When substitutional aluminum (Al_In) near the interface in an amorphous Al<sub>2</sub>O<sub>3</sub>-on-In<sub>3</sub>GaZn<sub>2</sub>O<sub>8</sub> stack, both layers amorphous (a-Al<sub>2</sub>O<sub>3</sub> side of interface 1, d = 0.1 Å) is calculated with r2SCAN meta-GGA (remark: one site in one model; one charge is only metastable; the glass itself may hold the carrier; the same calculation in HSE06 missed its lab check), the E(+2/+1) − E<sub>V</sub>, with E<sub>V</sub> of amorphous In<sub>3</sub>GaZn<sub>2</sub>O<sub>8</sub> is 0.08 eV, the E(+2/0) − E<sub>V</sub>, with E<sub>V</sub> of amorphous In<sub>3</sub>GaZn<sub>2</sub>O<sub>8</sub> is 0.05 eV and the E(+1/0) − E<sub>V</sub>, with E<sub>V</sub> of amorphous In<sub>3</sub>GaZn<sub>2</sub>O<sub>8</sub> is 0.01 eV.
When interstitial hydrogen near the interface between amorphous HfO<sub>2</sub> and the underlying amorphous In<sub>3</sub>GaZn<sub>2</sub>O<sub>8</sub> (0.1 Å from interface 2 in a-HfO<sub>2</sub>, bonded to 1 O for q = +1 and to 1 Hf + 1 In for q = -1) is calculated with r2SCAN meta-GGA (remark: one site in one model; a metastable level in HSE06; its depth differs with its charge; the same calculation in HSE06 missed its lab check), the E(0/-1) − E<sub>V</sub>, with E<sub>V</sub> of amorphous In<sub>3</sub>GaZn<sub>2</sub>O<sub>8</sub> is 0.52 eV.